Simulation summary

Task: estimate the PBEsol result for ordered Cd0.25Hg0.25Zn0.5Te [P3m1, #156].
Answer: lowest zone-center optical phonon frequency (negative if imaginary) 20.14 cm⁻¹